{"compound": "Co₃CuAl₃", "space_group": "#160", "system": "aluminum-site mercury (next to 6 Al and 6 Co), 8.33% Hg doping", "method": "DFT-PBEsol", "remark": "doubtful: the result may have an error that comes from the set-up or the analysis", "cell spin magnetic moment [μ_B]": 14.28}
{"compound": "Fe3GaSn2", "space_group": "P6/mmm", "system": "neutral Sn-on-Ga antisite, 36-atom cell", "method": "DFT (LDA)", "remark": "doubtful", "cell spin magnetic moment [μ_B]": 0.117, "highest spin magnetic moment among all atomic sites [μ_B]": 1.866}
{"compound": "RbMnO₆I", "space_group": "#149", "system": "neutral vacancy on the oxygen sublattice, supercell size: 27 atoms", "method": "DFT-r2SCAN", "cell spin magnetic moment [μ_B]": 8.999, "highest spin magnetic moment among all atomic sites [μ_B]": 2.801}
{"compound": "UV2O6", "space_group": "P-31m", "system": "neutral O vacancy, 27-atom cell", "method": "HSE03", "cell spin magnetic moment [μ_B]": 14, "highest spin magnetic moment among all atomic sites [μ_B]": 1.414}
{"compound": "InCrO₂", "space_group": "#166", "system": "chromium-site cobalt, substitution level 1/7", "method": "r2SCAN+rVV10", "remark": "doubtful: the moment doesn't fit the electron count, so bands are partly filled on this k-mesh", "cell spin magnetic moment [μ_B]": 21.53, "highest spin magnetic moment among all atomic sites [μ_B]": 2.962}
{"compound": "Al₂Ti₂GeO₉", "space_group": "#12", "system": "oxygen-site phosphorus (site 3 of 7), substitution level 1/18", "method": "r2SCAN+D3(BJ)", "remark": "doubtful", "cell spin magnetic moment [μ_B]": 0.500, "highest spin magnetic moment among all atomic sites [μ_B]": 0.242}
{"compound": "Pb₃SnO₆", "space_group": "#148", "system": "lead-site indium (site 1 of 2), 16.7% In doping", "method": "DFT-r2SCAN", "cell spin magnetic moment [μ_B]": 1, "highest spin magnetic moment among all atomic sites [μ_B]": 0.122}
{"compound": "ZnGeSn₂O₆", "space_group": "#146", "system": "zinc-site copper, substitution level 1/4", "method": "DFT-PBEsol", "cell spin magnetic moment [μ_B]": 1, "highest spin magnetic moment among all atomic sites [μ_B]": 0.173}
{"compound": "KTaN₂", "space_group": "#122", "system": "nitrogen-site carbon, substitution level 1/16", "method": "r2SCAN+rVV10", "cell spin magnetic moment [μ_B]": 1, "highest spin magnetic moment among all atomic sites [μ_B]": 0.427}
{"compound": "ordered WS₀.₂₅Te₁.₇₅", "space_group": "#156", "system": "neutral vacancy on the tellurium sublattice (site 3 of 7), supercell size: 36 atoms", "method": "rVV10", "cell spin magnetic moment [μ_B]": 0.070, "highest spin magnetic moment among all atomic sites [μ_B]": 0.016}
{"compound": "Cs₂CdNiF₆", "space_group": "#225", "system": "cadmium-site aluminum, substitution level 1/4", "method": "PBEsol+U", "remark": "not the ground state", "cell spin magnetic moment [μ_B]": 7.001, "highest spin magnetic moment among all atomic sites [μ_B]": 1.778}
{"compound": "NbCl₂BrI", "space_group": "#71", "system": "neutral copper interstitial defect, supercell size: 30 atoms", "method": "r2SCAN+D3(BJ)", "cell spin magnetic moment [μ_B]": 1, "highest spin magnetic moment among all atomic sites [μ_B]": 0.239}
{"compound": "mercury monoxide", "space_group": "#154", "system": "mercury-site cobalt, 8.33% Co doping", "method": "optPBE-vdW", "remark": "doubtful: the moment doesn't fit the electron count, so bands are partly filled on this k-mesh", "cell spin magnetic moment [μ_B]": 3.26, "highest spin magnetic moment among all atomic sites [μ_B]": 2.540}
{"compound": "GaAl3P2As2", "space_group": "Amm2", "system": "neutral As vacancy, 32-atom cell", "method": "WC", "remark": "doubtful", "cell spin magnetic moment [μ_B]": 0.444, "highest spin magnetic moment among all atomic sites [μ_B]": 0.032}
{"compound": "Zr₂N₂Se", "space_group": "#194", "system": "nitrogen-site germanium, substitution level 1/16", "method": "BLYP", "remark": "doubtful: the moment doesn't fit the electron count, so bands are partly filled on this k-mesh", "cell spin magnetic moment [μ_B]": 0.710, "highest spin magnetic moment among all atomic sites [μ_B]": 0.152}
{"compound": "VNbO4", "space_group": "C2/c", "system": "neutral O vacancy (3-fold site), 24-atom cell", "method": "LDA+U", "cell spin magnetic moment [μ_B]": 8.005, "highest spin magnetic moment among all atomic sites [μ_B]": 2.317}
{"compound": "Pb₄F₇I", "space_group": "#63", "system": "neutral iodine on the lead site (8-fold site), supercell size: 24 atoms", "method": "r2SCAN+rVV10", "remark": "doubtful: the cell's symmetry or starting geometry may have kept it from a lower structure", "cell spin magnetic moment [μ_B]": 3, "highest spin magnetic moment among all atomic sites [μ_B]": 1.530}
{"compound": "CaAuP", "space_group": "#194", "system": "phosphorus-site tin, substitution level 1/8", "method": "DFT (LDA)", "remark": "doubtful", "cell spin magnetic moment [μ_B]": 0.474, "highest spin magnetic moment among all atomic sites [μ_B]": 0.030}
{"compound": "LaLu2TaO7", "space_group": "Cmcm", "system": "Ti substituting for Ta, 1 in 4", "method": "DFT-r2SCAN", "remark": "doubtful: the moment doesn't fit the electron count, so bands are partly filled on this k-mesh", "cell spin magnetic moment [μ_B]": 0.697, "highest spin magnetic moment among all atomic sites [μ_B]": 0.071}
{"compound": "Mg2Ga10B3N3P12", "space_group": "Cm", "system": "far pair", "method": "DFT (LDA)", "remark": "doubtful", "cell spin magnetic moment [μ_B]": 0.438, "highest spin magnetic moment among all atomic sites [μ_B]": 0.062}
{"compound": "NaScAs2O7", "space_group": "C2", "system": "Sn substituting for As, 25% Sn", "method": "DFT-PBEsol", "cell spin magnetic moment [μ_B]": 1, "highest spin magnetic moment among all atomic sites [μ_B]": 0.529}
{"compound": "MgSe2", "space_group": "Pnnm", "system": "neutral Mg vacancy, 24-atom cell", "method": "DFT-r2SCAN", "remark": "doubtful: the moment doesn't fit the electron count, so bands are partly filled on this k-mesh", "cell spin magnetic moment [μ_B]": 0.690, "highest spin magnetic moment among all atomic sites [μ_B]": 0.071}
{"compound": "Ga4AlSb5", "space_group": "Cm", "system": "neutral Ga vacancy (site 3 of 4), 30-atom cell", "method": "DFT-HSE06", "remark": "doubtful: a hybrid seldom loses a moment, so this one has probably kept a false state from its start", "cell spin magnetic moment [μ_B]": 0.000, "highest spin magnetic moment among all atomic sites [μ_B]": 0.000}
{"compound": "IrCoGa₂", "space_group": "#225", "system": "neutral iridium on the cobalt site, supercell size: 32 atoms", "method": "DFT-PBEsol", "remark": "doubtful", "cell spin magnetic moment [μ_B]": 1.967}